GGA-PBEsol run on Y2WN4 (Fddd), keeping the La2WN4 lattice finished: lowest optical phonon frequency at Γ (imaginary shown as negative) = -51.37 cm⁻¹
DSH run on Cs2MgCdAs2 (P-4m2) finished: calculated VBM–CBM gap = 1.58 eV
SevenNet-0 (machine-learned potential) run on NbW3 (Immm) (remark: without LO-TO splitting) finished: highest phonon wavenumber at q = 0 (without LO–TO splitting) = 186 cm⁻¹
r²SCAN run on Cd2SnGeAs4 (I-4) (remark: doubtful: the gap is so narrow that the bands may be crossed or inverted) finished: calculated minimum direct band gap = 0.021 eV